First-principles data

Al2Si2S3O3 (space group No. 1); SevenNet-0 (machine-learned potential); enthalpy of formation -1.61 eV per atom